First-principles data

With r2SCAN meta-GGA, we obtain for a free-standing 1.29 nm thick (100) film of NiAl in Pm-3m (9 atomic layers, both faces Al-terminated, with 6.1 Cl atoms/nm² adsorbed in an ordered layer on the top face) a height of Cl above the film's highest atom of 1.97 Å and a shortest distance from adsorbed Cl to Al of 2.42 Å.
Calculations on a self-supporting film (orientation (110), thickness 0.75 nm) of cubic CoSi2 in Fm-3m, #225 (4 atomic layers, with 5 Cl atoms/nm² adsorbed in an ordered layer on the top face) with r2SCAN meta-GGA yield a height of Cl above the film's highest atom of 1.75 Å, a shortest distance from adsorbed Cl to Si of 2.19 Å and a shortest distance from adsorbed Cl to Co of 2.37 Å.